First-principles data

Task: estimate the r2SCAN result for RuP3 (P-1).
Answer: unit-cell parameter a 5.895 Å, b 5.952 Å, length of lattice vector c 8.117 Å, crystallographic density Dx 5.263 g/cm3, mean nearest-neighbour (NN) spacing 2.228 Å and shortest nearest-neighbor distance 2.185 Å

Task: estimate the HSEsol result for the (110) surface plane of Y₃Cu₄Zn₂ (C2/m, #12) (11.6 Å thin film).
Answer: density of states N(E) averaged over approximately EF ± 0.2 eV 0.588 states/eV per atom

Task: estimate the PET-OMat-S (machine-learned potential) result for Mo8CP3 (P422).
Answer: ΔHf -0.17 eV per atom

Task: estimate the LDA result for the (100) surface plane of NaSr₃Sb₂H (Immm, #71) (11.8 Å thin film).
Answer: theoretical bandgap energy 0.00 eV

Task: estimate the HSE06 result for ZnInF₆ (R3̄, #148).
Answer: theoretical bandgap energy 0.00 eV

Q: What does MS-B86bl give for a neutral Al-on-Ti antisite (16-fold site) in Ti6Al7 (R-3m) (52-atom cell)?
A: The density of states N(E) averaged over approximately EF ± 0.4 eV is 0.602 states/eV per atom.

Task: estimate the r2SCAN-L result for a sheet of ZrSn4S2Se8 (Cm) (2 layers).
Answer: conduction band minimum below the vacuum level 5.54 eV

Task: estimate the HSE06 result for Sb substituting for Se (next to 1 Ag, 2 Al and 1 Sn) in AgAlSnSe4 (Imma) (1 in 16).
Answer: theoretical energy of the lowest unoccupied state relative to the highest occupied state 0.000 eV